Calculated properties

Within PBEsol, randomly placed C atoms on N sites in HfN in Fm-3m (12.0 per 100 lattice sites, or 24% of the N sites) is found to have a typical nearest-neighbour C–C separation of 3.20 angstrom, a typical nearest-neighbor distance from C to N of 3.18 angstrom, a typical nearest-neighbor distance from C to Hf of 2.23 angstrom, a typical nearest-neighbour N–N separation of 3.17 angstrom, a typical nearest-neighbor distance from N to Hf of 2.25 angstrom and a typical nearest-neighbour Hf–Hf separation of 3.17 angstrom. Randomly placed interstitial C atoms in Rh in Fm-3m (5.8 per 100 lattice sites) was studied in PBEsol, where its typical nearest-neighbour C–C separation equals 3.57 angstrom, its typical nearest-neighbor distance from C to Rh equals 1.97 angstrom and its typical nearest-neighbour Rh–Rh separation equals 2.63 angstrom.